DFT results

1. clean (111) surface of copper, surface Cu atom (bonded to 9 Cu, and to S of the adsorbate; 0.1 Å above the adsorbate-free surface's top heavy atom; one of 2 alike) beside intact adsorbed Et2S, coverage 1.14 per nm²: r2SCAN on r2SCAN+rVV10 geometries ground-state Bader charge of Cu 0.09 e, Cu Bader charge (core-hole state, incl. hole charge) 0.58 e
2. bare Cu2O(111), surface Cu atom (bonded to O, and to F of the adsorbate; 0.7 Å below the adsorbate-free surface's top heavy atom) beside reacted HF (split into F (on Cu) and H (on O)), coverage 0.81 per nm²: r2SCAN on r2SCAN+rVV10 geometries (remark: another termination may be more stable; the surface is metastable, as it has a lower form; includes a rearrangement of the slab; other products may be lower) ground-state Bader charge of Cu 0.59 e, Cu Bader charge (core-hole state, incl. hole charge) 1.15 e